Simulation summary

We ran r2SCAN+rVV10 on one H2O molecule in amorphous GeSe (at one cell's bottleneck, centred 1.66 Å from the nearest atom of the undisturbed glass, closest contact H to Se 2.19 Å, at the transition state) (remark: a learned potential made the glass; a lower path may be missing) and found that its ω_harm of the guest (highest mode, fixed host) is 3570 cm⁻¹, its 2nd highest guest harmonic frequency in the frozen-host approximation is 3450 cm⁻¹, its 3rd highest harmonic eigenfrequency of the guest with the glass immobilised is 1570 cm⁻¹, its 4th highest harmonic frequency of the guest (host atoms fixed) is 560 cm⁻¹, its 5th highest harmonic frequency of the guest (host atoms fixed) is 380 cm⁻¹ and its 6th highest harmonic frequency of the guest (host atoms fixed) is 330 cm⁻¹. When one NO molecule in methylated silica glass (SiCOH) with equal numbers of methyl groups and Si atoms (simulation cell Si22C22O33H66) (at one cell's lowest site, centred 2.16 Å from the nearest atom of the undisturbed glass, closest contact N to H 2.45 Å, at rest) is calculated with r2SCAN+rVV10 (remark: the glass is a bond-switching model; the search can miss sites where the gas takes an electron or reacts), the ω_harm of the guest (highest mode, fixed host) is 1980 cm⁻¹, the 2nd highest guest harmonic frequency in the frozen-host approximation is 120 cm⁻¹, the 3rd highest harmonic eigenfrequency of the guest with the glass immobilised is 80 cm⁻¹, the 4th highest harmonic frequency of the guest (host atoms fixed) is 80 cm⁻¹, the 5th highest harmonic frequency of the guest (host atoms fixed) is 70 cm⁻¹ and the 6th highest harmonic frequency of the guest (host atoms fixed) is 50 cm⁻¹. We ran r2SCAN+rVV10 on one CH4 molecule in amorphous-phase As2Se3 (at one cell's lowest site, centred 2.63 Å from the nearest atom of the undisturbed glass, closest contact H to Se 2.70 Å, at rest) (remark: a learned potential made the glass) and found that its 7th highest harmonic frequency of the guest (host atoms fixed) is 1310 cm⁻¹, its 8th highest harmonic frequency of the guest (host atoms fixed) is 1290 cm⁻¹, its 9th highest harmonic frequency of the guest (host atoms fixed) is 1290 cm⁻¹, its 10th highest harmonic frequency of the guest (host atoms fixed) is 280 cm⁻¹, its 11th highest harmonic frequency of the guest (host atoms fixed) is 270 cm⁻¹ and its 12th highest harmonic frequency of the guest (host atoms fixed) is 230 cm⁻¹. When one HF molecule in amorphous-phase GeSe2 (at one cell's bottleneck, in a ring of 10 Ge and 10 Se atoms, centred 2.55 Å from the nearest atom of the undisturbed glass, closest contact H to Se 2.11 Å, at the transition state) is calculated with r2SCAN+rVV10 (remark: a learned potential made the glass), the ω_harm of the guest (highest mode, fixed host) is 3200 cm⁻¹, the 2nd highest guest harmonic frequency in the frozen-host approximation is 680 cm⁻¹, the 3rd highest harmonic eigenfrequency of the guest with the glass immobilised is 580 cm⁻¹, the 4th highest harmonic frequency of the guest (host atoms fixed) is 210 cm⁻¹ and the 5th highest harmonic frequency of the guest (host atoms fixed) is 180 cm⁻¹. We ran r2SCAN+rVV10 on one triplet O2 molecule in amorphous HfO2 (at one cell's lowest site, centred 1.62 Å from the nearest atom of the undisturbed glass, closest contact O to Hf 2.27 Å, at rest) (remark: a learned potential made the glass; bonds of the glass change; the search can miss sites where the gas takes an electron or reacts) and found that its ω_harm of the guest (highest mode, fixed host) is 1490 cm⁻¹, its 2nd highest guest harmonic frequency in the frozen-host approximation is 340 cm⁻¹, its 3rd highest harmonic eigenfrequency of the guest with the glass immobilised is 280 cm⁻¹, its 4th highest harmonic frequency of the guest (host atoms fixed) is 220 cm⁻¹, its 5th highest harmonic frequency of the guest (host atoms fixed) is 200 cm⁻¹ and its 6th highest harmonic frequency of the guest (host atoms fixed) is 160 cm⁻¹. When one He atom in amorphous-phase Ta3N5 (at one cell's lowest site, centred 2.6 Å from the nearest atom of the undisturbed glass, closest contact He to N 2.61 Å, at rest) is calculated with r2SCAN+rVV10 (remark: a learned potential made the glass), the ω_harm of the guest (highest mode, fixed host) is 350 cm⁻¹, the 2nd highest guest harmonic frequency in the frozen-host approximation is 260 cm⁻¹ and the 3rd highest harmonic eigenfrequency of the guest with the glass immobilised is 200 cm⁻¹. When one N2 molecule in amorphous-phase Ga2O3 (at one cell's bottleneck, in a ring of 5 Ga and 5 O atoms, centred 1.44 Å from the nearest atom of the undisturbed glass, closest contact N to Ga 2.26 Å, at the transition state) is calculated with r2SCAN+rVV10 (remark: a learned potential made the glass; bonds of the glass change; for the intact gas, which may also react with the glass; a lower path may be missing), the ω_harm of the guest (highest mode, fixed host) is 2360 cm⁻¹, the 2nd highest guest harmonic frequency in the frozen-host approximation is 410 cm⁻¹, the 3rd highest harmonic eigenfrequency of the guest with the glass immobilised is 340 cm⁻¹, the 4th highest harmonic frequency of the guest (host atoms fixed) is 310 cm⁻¹ and the 5th highest harmonic frequency of the guest (host atoms fixed) is 210 cm⁻¹. We ran r2SCAN+rVV10 on one NO molecule in standard-density a-SiO2 network prepared by the bond-switch technique (at one cell's bottleneck, in a ring of 7 Si and 7 O atoms, centred 2.3 Å from the nearest atom of the undisturbed glass, closest contact N to O 2.52 Å, at the transition state) (remark: the glass is a bond-switching model; the search can miss sites where the gas takes an electron or reacts) and found that its ω_harm of the guest (highest mode, fixed host) is 1930 cm⁻¹, its 2nd highest guest harmonic frequency in the frozen-host approximation is 340 cm⁻¹, its 3rd highest harmonic eigenfrequency of the guest with the glass immobilised is 260 cm⁻¹, its 4th highest harmonic frequency of the guest (host atoms fixed) is 220 cm⁻¹ and its 5th highest harmonic frequency of the guest (host atoms fixed) is 160 cm⁻¹. We ran r2SCAN+rVV10 on one H2O molecule in amorphous-phase La2Si2O7 (at one cell's bottleneck, in a ring of 2 La, 3 Si and 5 O atoms, centred 1.6 Å from the nearest atom of the undisturbed glass, closest contact H to O 1.39 Å, at the transition state) (remark: a learned potential made the glass; bonds of the glass change; for the intact gas, which may also react with the glass; a lower path may be missing) and found that its ω_harm of the guest (highest mode, fixed host) is 2670 cm⁻¹, its 2nd highest guest harmonic frequency in the frozen-host approximation is 2520 cm⁻¹, its 3rd highest harmonic eigenfrequency of the guest with the glass immobilised is 1510 cm⁻¹, its 4th highest harmonic frequency of the guest (host atoms fixed) is 1060 cm⁻¹, its 5th highest harmonic frequency of the guest (host atoms fixed) is 930 cm⁻¹ and its 6th highest harmonic frequency of the guest (host atoms fixed) is 910 cm⁻¹.